DFT results

Sr$_2$Sn$_3$O$_8$(110) slab (space group C2/m), 11.1 Å thin film; hybrid DFT (HSE06); computed VBM–CBM gap: 3.61 eV
NaZnAsO4 (space group I-4), Sb substituting for Zn, 1 in 5; DFT (r2SCAN); total spin moment per cell: 1 μB; largest atomic spin magnetic moment: 0.232 μB
AuAg$_4$ (space group I4/mmm); MS-B86bl (remark: doubtful: it includes the strain energy of another functional's geometry); E$_f$: -0.03 eV per atom
LaZnIn (space group P31m), cadmium at the zinc position (next to 3 In and 6 La), site fraction 1/9; vdW-DF3-opt1 (remark: doubtful: it includes the strain energy of another functional's geometry); substitutional energy: 0.13 eV
Mg$_3$V$_2$O$_8$ (space group Cmce), chromium at the magnesium position (site 1 of 2), site fraction 1/6; hybrid DFT (HSE06); substitutional energy: 2.06 eV
LaYPS(11-20) slab (space group R3m), 8.1 Å thin film; hybrid DFT (HSE06); vacuum work function: 2.75 eV
Ba$_2$HgAsBi (space group Cmc2$_1$); DFT-PBEsol; volume: 34.5 Å³ per atom
Y$_3$SeS$_2$ (space group P-3m1), neutral nitrogen interstitial, 24-atom host supercell; r2SCAN+SOC; N(E) within ~0.4 eV of E$_F$: 0.382 states/eV per atom
Zn$_4$HfSnO$_8$ (space group P2/m), nitrogen at the oxygen position (next to 2 Sn and 2 Zn), site fraction 1/16; DFT (r2SCAN); total spin moment per cell: 1 μB; largest atomic spin magnetic moment: 0.561 μB
PbSn$_2$Se$_2$Te (space group P3m1); DFT (r2SCAN); electron band mass: 0.34 m0
Ca$_2$Cu$_3$ZnGe$_4$ (space group P-4m2), neutral copper antisite on the germanium site (site 2 of 3), 30-atom host supercell; DFT-PBEsol; N(E) within ~0.4 eV of E$_F$: 0.329 states/eV per atom
Ti$_2$CoZn(110) slab (space group P4/mmm), 8.5 Å thin film; SOGGA; vacuum work function: 4.20 eV